Simulation summary

TiSnS3Se (space group Pm), at 2 GPa / PBEsol+DMFT / largest long-lived d-shell local moment in the paramagnetic state: 0.000 Bohr magnetons / maximum instantaneous local moment of a d shell: 1.428 Bohr magnetons / QP mass enhancement: 1.023
Sr3Sc2Li2O5Se2 (space group I4/mmm) / DFT-PBEsol (remark: without LO-TO splitting) / highest phonon wavenumber at q = 0 (without LO–TO splitting): 749 1/cm